Simulation summary

HSE06 predicts that Sb on Al's site in alpha-Al2O3 (space group R-3c) (charge -1, spin 1/2, about C3 symmetry, nucleus: Al with 6 O at 1.80 to 1.99 Å, 3.94 Å from the atom with the most spin, mean of 3 alike) has an e²qQ/h of ²⁷Al of -5.30 MHz, an asymmetry parameter η of 0.62, a Voronoi spin population of the atom of 0.002 electrons and a p-projected spin magnetization within the atom's PAW sphere of 0.001 electrons.

DD-PBE0 on HSE06 geometries gives the vacancy-O pair (v_{Al}–O_{N}) in wurtzite aluminum nitride (charge 0, spin 1, about Cs symmetry, nucleus: Al with 4 N at 1.82 to 1.92 Å, 3.14 Å from the atom with the most spin, mean of 2 alike) an e²qQ/h of ²⁷Al of -6.60 MHz and a Voronoi spin population of the atom of -0.003 electrons.